Computed values

We ran r2SCAN+rVV10 on ordered In0.5Al0.5Se (I4/mcm, No. 140) and found that its net spin moment is 0.00 μ_B/atom.